Simulation summary

At the HSE06 (partly with r2SCAN force constants) + T-matrix and Boltzmann transport level, beryllium at the germanium position in zinc blende Ge0.5Si0.5 in F-43m, No. 216 (ordered approximant, net defect charge -2 e, 1×10²⁶ defects/m³, e-ph scattering omitted) (remark: the same calculation in r2SCAN missed its lab check on dopants that give free carriers; from a small supercell, whose images affect the defect strongly; the real, disordered material conducts heat much less well) shows a mean phonon-defect scattering rate from the mass change alone (0.5 THz) of 0.0071 ns⁻¹, a mean phonon-defect scattering rate from the mass change alone (1 THz) of 0.11 ns⁻¹, a mean phonon-defect scattering rate from the mass change alone (1.5 THz) of 0.56 ns⁻¹, a mean phonon-defect scattering rate from the mass change alone (2 THz) of 1.8 ns⁻¹, a mean phonon-defect scattering rate from the mass change alone (3 THz) of 14 ns⁻¹ and a mean phonon-defect scattering rate from the mass change alone (4 THz) of 59 ns⁻¹.